alpha-eucryptite (LiAlSiO4) (R3) was studied in DFT-r2SCAN (remark: signs depend on the cell's orientation), where its electro-optic coefficient r33 equals 0.03 pm/V, its electro-optic coefficient r22 equals -0.03 pm/V, its electro-optic coefficient r11 equals -0.01 pm/V, its electro-optic coefficient r51 equals -0.01 pm/V, its electro-optic coefficient r41 equals 0.00 pm/V and its electro-optic coefficient r13 equals 0.00 pm/V.

Within DFT-r2SCAN, GaAl2N3 (Cc) (remark: signs depend on the cell's orientation) is found to have an electro-optic coefficient r33 of -0.44 pm/V, an electro-optic coefficient r11 of 0.34 pm/V, an electro-optic coefficient r62 of -0.33 pm/V, an electro-optic coefficient r21 of -0.32 pm/V, an electro-optic coefficient r13 of 0.24 pm/V and an electro-optic coefficient r23 of 0.24 pm/V.

Within DFT-r2SCAN, wurtzite silicon carbide (remark: signs depend on the cell's orientation) is found to have an electro-optic coefficient r13 of 0.11 pm/V.

Within DFT-r2SCAN, monoclinic Al2Mg2SrN4 (Cm, no. 8) (remark: signs depend on the cell's orientation) is found to have an electro-optic coefficient r23 of 0.28 pm/V and an electro-optic coefficient r42 of 0.04 pm/V.

Within DFT-r2SCAN, CuInAl4S8 (R3m) (remark: signs depend on the cell's orientation) is found to have an electro-optic coefficient r33 of 0.31 pm/V.

Within DFT-r2SCAN, orthorhombic Sr2Si5N8 (Pmn21, no. 31) (remark: signs depend on the cell's orientation) is found to have an electro-optic coefficient r51 of -0.06 pm/V.

Within DFT-r2SCAN, monoclinic BeMgS2 (Cm, no. 8) (remark: signs depend on the cell's orientation) is found to have an electro-optic coefficient r31 of -0.03 pm/V.

tetragonal Pd4Ti2HfSb4 (I-42m, no. 121) was studied in DFT-r2SCAN (remark: signs depend on the cell's orientation), where its electro-optic coefficient r41 equals 0.06 pm/V and its electro-optic coefficient r63 equals -0.05 pm/V.